Calculated properties

FeCsO2 (space group Pnma)
functional: r²SCAN+U
calculated bandgap energy: 3.64 eV

CaSrBaP2 (space group P21/m)
functional: r²SCANh
cell volume per atom: 32.6 Å3/atom

H4POBr (space group Cm)
functional: r²SCAN+D4
cell volume per atom: 15.2 Å3/atom

TaOI2 (space group C2/m)
functional: GGA-PBE
theoretical density: 5.95 g/cm3
energy relative to competing phases: -14 meV per atom
crystal binding energy relative to isolated atoms: 4.79 eV atom⁻¹

CaAl2Se4 (space group I422)
functional: HSEsol
ΔEf: -1.35 eV atom⁻¹

Zn3Pt2Ca (space group Cmcm)
functional: r²SCAN
ΔEf: -0.60 eV atom⁻¹

ordered K1.5Li0.5S (space group R32)
functional: r²SCAN+rVV10
ΔEf: -1.17 eV atom⁻¹

AgNaS (space group Fddd)
functional: r²SCAN
cell volume per atom: 23.1 Å3/atom

Mn2SiN4 (space group Fd-3m)
functional: r²SCAN
cell volume per atom: 9.0 Å3/atom

Cr2AlB2 (space group Cmmm)
functional: GGA-PBE
theoretical density: 5.35 g/cm3
energy relative to competing phases: -24 meV per atom
crystal binding energy relative to isolated atoms: 5.30 eV atom⁻¹
DOS at EF: 0.48 per eV per atom

Co2Cs3I9 (space group P63/mmc), ISPIN = 1
functional: r²SCAN+rVV10
cell volume per atom: 38.2 Å3/atom

BiCaLi (space group F-43m)
functional: GGA-PBE
cell volume per atom: 26.7 Å3/atom

Lu2BaO4 (space group Pnma)
functional: DD-r²SCANH with spin-orbit coupling
smallest vertical gap relative to the band gap Eg, both from DD-r2SCANH: 0.00 eV

NiMnFeF6 (space group Cm)
functional: r²SCAN+U
net spin moment: 0.78 μB per atom

Pd2CoCs2Se4 (space group Fmmm)
functional: r²SCAN+rVV10
largest site-resolved magnetic moment: 1.17 Bohr magnetons
saturation magnetic polarisation Js: 0.00 T
energy of the lowest non-ferromagnetic order relative to the ferromagnetic state: -6 meV per magnetic atom

Tl2Rh (space group I4/mcm)
functional: r²SCAN
cell volume per atom: 21.6 Å3/atom

LiPN2 (space group I-42d)
functional: AFQMC on cohesion (with the RPA's size correction)
E_coh (AFQMC): 4.64 eV atom⁻¹
ratio of the correlation contribution to the total cohesive energy: 45 %

Y2GeTe (space group I41/amd)
functional: GGA-PBE
calculated bandgap energy: 0.00 eV

rhombohedral CoLaO3, ISPIN = 1
functional: r²SCAN+U
elastic shear modulus: 100 GPa
Young's modulus (Y): 257 GPa
expt.: CoLaO3 (R-3c): Young's modulus 83 GPa (ceramic)

AlZnBa (space group Pnma)
functional: DFT-LDA
theoretical density: 5.36 g/cm3
DOS at EF: 0.72 per eV per atom

Cr3CuO6 (space group R3), element: Cu
functional: PBEsol+U+V
average Hubbard interaction ⟨U⟩ by the linear-response (LR) method: 9.07 eV
metal–ligand Hubbard ⟨V⟩ (LR): 1.10 eV
d-projected weight at the valence-band maximum (VBM) within PBEsol+U+V: 22 %

FeLiF4 (space group I-4)
functional: r²SCAN+U
remark: the magnetic order is undecided
largest site-resolved magnetic moment: 3.88 Bohr magnetons
saturation magnetic polarisation Js: 0.00 T
energy of the lowest non-ferromagnetic order relative to the ferromagnetic state: -0.3 meV per magnetic atom

PdCr2O4 (space group I41/amd)
functional: r²SCAN
net spin moment: 0.57 μB per atom

K3InBr4 (space group Fmm2)
functional: r²SCAN+rVV10
net spin moment: 0.00 μB per atom

AuLi2F5 (space group P21/c)
functional: r²SCAN
ΔEf: -2.14 eV atom⁻¹

SnW5Ta4 (space group R-3m)
functional: HSE
calculated bandgap energy: 0.00 eV

FeVO5P (space group C2/c)
functional: r²SCAN+U
largest site-resolved magnetic moment: 3.51 Bohr magnetons

TaCsSe5 (space group P21)
functional: r²SCAN+rVV10
theoretical density: 5.28 g/cm3
crystal binding energy relative to isolated atoms: 3.98 eV atom⁻¹

AuHgF4 (space group P-1)
functional: r²SCAN
calculated smallest valence-to-conduction band separation at the same k-point: 1.97 eV

Co2ZnNa2O5 (space group C2/m)
functional: r²SCAN
net spin moment: 0.00 μB per atom

MnTaB (space group Pnma)
functional: r²SCAN
cell volume per atom: 11.3 Å3/atom

Fe2CuLa4O12 (space group P-1)
functional: r²SCAN+U
largest site-resolved magnetic moment: 3.62 Bohr magnetons
saturation magnetic polarisation Js: 0.35 T
magnitude of the spin polarisation P at the Fermi energy: 99 %
energy of the lowest non-ferromagnetic order relative to the ferromagnetic state: 23 meV per magnetic atom